Calculated properties

formula, symmetry, lab value, method, remark, result
Y2Ag2Te3Se, Cm, -, HSE06 hybrid DFT, -, high-frequency dielectric constant 8.75; real part of the refractive index 2.96; Δn 0.130; reflectance in the transparent region below the gap 0.245; electronic polarizability α_e 38.5 Å³ per formula unit
CsNaTiO3, Cmcm, -, HSE06 hybrid DFT, -, high-frequency dielectric constant 3.27; real part of the refractive index 1.81; Δn 0.182; reflectance in the transparent region below the gap 0.083; electronic polarizability α_e 9.75 Å³ per formula unit
Sr2CeO4, Pbam, -, r2SCAN meta-GGA, -, high-frequency dielectric constant 4.08; lattice contribution to the static dielectric constant 11.1; real part of the refractive index 2.02; Δn 0.113; reflectance in the transparent region below the gap 0.114; electronic polarizability α_e 13.8 Å³ per formula unit
Ca4PdO6, R-3c, -, HSE06 hybrid DFT, -, high-frequency dielectric constant 4.33; real part of the refractive index 2.08; Δn 0.060; reflectance in the transparent region below the gap 0.123; electronic polarizability α_e 17.5 Å³ per formula unit
TlAgV2O6, C2/c, -, HSE06 hybrid DFT, -, high-frequency dielectric constant 4.18; real part of the refractive index 2.04; Δn 0.102; reflectance in the transparent region below the gap 0.118; electronic polarizability α_e 19.1 Å³ per formula unit
Sr5P4, Cmce, -, r²SCAN and r²SCAN+rVV10, -, high-frequency dielectric constant 7.36; lattice contribution to the static dielectric constant 9.86; real part of the refractive index 2.71; Δn 0.028; reflectance in the transparent region below the gap 0.213; electronic polarizability α_e 40.2 Å³ per formula unit
Ba(NH3)(BH4)2, Pnma, -, r2SCAN meta-GGA, -, high-frequency dielectric constant 2.63; lattice contribution to the static dielectric constant 3.38; real part of the refractive index 1.62; Δn 0.013; reflectance in the transparent region below the gap 0.056; electronic polarizability α_e 12.3 Å³ per formula unit
BaAgIrF6, P312, -, r2SCAN meta-GGA, has imaginary modes, high-frequency dielectric constant 2.50; real part of the refractive index 1.58; Δn 0.068; reflectance in the transparent region below the gap 0.051; electronic polarizability α_e 12.7 Å³ per formula unit; maximum polar LO phonon wavenumber 527 1/cm
Ba2CoUO6, Fm-3m, -, r²SCAN+U and HSE06, has imaginary modes, high-frequency dielectric constant 4.38; lattice contribution to the static dielectric constant 13.8; real part of the refractive index 2.09; Δn 0.000; reflectance in the transparent region below the gap 0.125; electronic polarizability α_e 18.7 Å³ per formula unit
Ba3GeO5, P-43m, "Ba3GeO5 (tetragonal): refractive index 1.91 (at 589 nm, greatest principal value)", r2SCAN meta-GGA, -, high-frequency dielectric constant 3.43; lattice contribution to the static dielectric constant 12.5; real part of the refractive index 1.85; Δn 0.000; reflectance in the transparent region below the gap 0.089; electronic polarizability α_e 18.4 Å³ per formula unit
SrAg2InF8, P-1, -, HSE06 hybrid DFT, -, high-frequency dielectric constant 5.19; real part of the refractive index 2.28; Δn 1.665; reflectance in the transparent region below the gap 0.152; electronic polarizability α_e 23.7 Å³ per formula unit
CuCo4InSe8, F-43m, -, HSE06 hybrid DFT, -, high-frequency dielectric constant 12.1; real part of the refractive index 3.48; Δn 0.000; reflectance in the transparent region below the gap 0.307; electronic polarizability α_e 50.1 Å³ per formula unit